Calculated properties

compound	symmetry	functional	remark	energy of mixing from Zr2Nb3Fe and Zr2Ta3Fe in the R-3m structure [meV/atom]
Zr2Ta2NbFe	#12	WC	doubtful: it includes the strain energy of another functional's geometry	0.086